At the r2SCAN with HSE06 band edges level, a F substitutional on O in ordered Mg0.75Zn0.25O (Cmmm) (Wyckoff position 4h (0.25, 0, 0.5), at the chemical potential limit most favourable to the defect) (remark: further charges may be stable) shows a formation energy with Fermi level at valence band top (charge +1) of -2.46 eV and a formation energy with Fermi level at valence band top (charge -1) of 8.36 eV.